First-principles data

At the DFT-PBEsol level, RhIn2 (Cmc21) (+3% uniaxial strain along [001], other dimensions held) shows a density of states within about 0.2 eV of the Fermi energy of 0.401 states/eV per atom, a total energy per atom referenced to zero strain of 7.816 meV atom⁻¹ and a uniaxial stress σ (positive in tension) of 3.763 GPa.

According to DFT-r2SCAN, tetragonal SnBe2GeP4 (I-4) (biaxially strained by -1% in the (001) plane) has an atomic volume of 18.4 Å^3/atom.